{"compound": "Cd5 S3 Se3 Zn1", "space_group": "No. 6", "system": "neutral interstitial cadmium, 24 atoms per supercell", "method": "WC", "theoretical gap between filled and empty levels [eV]": 0.000}
{"compound": "wurtzite cadmium telluride", "space_group": "No. 186", "system": "tin atom occupying a tellurium lattice site, 1 of 18 replaced", "method": "PBEsol+D3(BJ)", "remark": "doubtful: it includes the strain energy of another functional's geometry", "substitution energy [eV]": 2.61}
{"compound": "P3 Te4 Y8 Zn1", "space_group": "No. 166", "system": "neutral tellurium vacancy (site 1 of 2), pure-element reservoirs, 32-atom supercell", "method": "PET-MAD-S 1.6 (machine-learned potential)", "defect formation energy [eV]": 4.15}
{"compound": "Al4 B7 Ga1 P12", "space_group": "No. 156", "system": "dopant pair: middle", "method": "SCAN+rVV10", "remark": "doubtful: it includes the strain energy of another functional's geometry", "interaction energy of the pair (negative for attraction) [eV]": -0.509}